First-principles data

Task: estimate the r²SCAN result for AgPO3 (silver metaphosphate) (space group Pnma).
Answer: elastic constant (C11) 75.9 GPa, elastic constant (C12) -2.4 GPa, elastic constant (C13) 12.2 GPa, elastic constant (C22) 26.5 GPa, elastic constant (C23) 1.2 GPa and elastic constant (C33) 24.6 GPa

Q: What does r2SCAN+rVV10 give for C6H10N3O11P2Tb (space group C2/c)?
A: The elastic constant (C11) is 97.0 GPa, the elastic constant (C12) is 18.5 GPa, the elastic constant (C13) is 14.1 GPa, the elastic constant (C22) is 51.7 GPa, the elastic constant (C23) is 13.7 GPa and the elastic constant (C33) is 82.5 GPa.

Q: What does r²SCAN give for Al4RuFe3 (space group P4/mmm)?
A: The elastic constant (C11) is 212 GPa, the elastic constant (C12) is 120 GPa, the elastic constant (C13) is 91.5 GPa, the elastic constant (C33) is 345 GPa, the elastic constant (C44) is 98.8 GPa and the elastic constant (C66) is 137 GPa.

Q: What does r²SCAN give for Ru3ZrSc2Si3 (space group Amm2)?
A: The elastic constant (C44) is 110 GPa, the elastic constant (C55) is 133 GPa and the elastic constant (C66) is 132 GPa.

Q: What does r2SCAN+rVV10 give for Ba5P2OSe (space group Cmc21)?
A: The elastic constant (C11) is 67.1 GPa, the elastic constant (C12) is 27.9 GPa, the elastic constant (C13) is 28.3 GPa, the elastic constant (C22) is 50.7 GPa, the elastic constant (C23) is 8.3 GPa and the elastic constant (C33) is 42.8 GPa.

Task: estimate the r²SCAN result for VPrGe3 (space group P63/mmc).
Answer: elastic constant (C11) 200 GPa, elastic constant (C12) 64.9 GPa, elastic constant (C13) 42.6 GPa, elastic constant (C33) 149 GPa and elastic constant (C44) 63.7 GPa

Task: estimate the r²SCAN result for Sn2NiCa2 (space group C2/m).
Answer: elastic constant (C11) 90.1 GPa, elastic constant (C12) 30.8 GPa, elastic constant (C13) 35.1 GPa, elastic constant (C22) 108 GPa, elastic constant (C23) 40.5 GPa and elastic constant (C33) 96.6 GPa

Task: estimate the r²SCAN result for Ti6O2N (space group P-31m).
Answer: elastic constant (C11) 345 GPa, elastic constant (C12) 144 GPa, elastic constant (C13) 123 GPa, elastic constant (C33) 365 GPa, elastic constant (C44) 103 GPa and elastic constant (C15) 26.8 GPa

Q: What does r2SCAN+rVV10 give for Y4Sb3S (space group Cmmm)?
A: The elastic constant (C44) is 32.7 GPa, the elastic constant (C55) is 73.9 GPa and the elastic constant (C66) is 31.6 GPa.

Task: estimate the r²SCAN result for Ru2O3F3 (space group R-3).
Answer: elastic constant (C15) 0.0 GPa

Q: What does r2SCAN+U give for Sr2LaWO6 (space group P-1)?
A: The elastic constant (C24) is 0.2 GPa, the elastic constant (C25) is -7.7 GPa, the elastic constant (C26) is -2.8 GPa, the elastic constant (C34) is -3.4 GPa, the elastic constant (C35) is 1.9 GPa and the elastic constant (C36) is 8.3 GPa.

Q: What does r2SCAN+rVV10 give for SnAg2BaTeS3 (space group P1)?
A: The elastic constant (C11) is 47.6 GPa, the elastic constant (C12) is 25.7 GPa, the elastic constant (C13) is 20.8 GPa, the elastic constant (C22) is 46.6 GPa, the elastic constant (C23) is 27.6 GPa and the elastic constant (C33) is 61.1 GPa.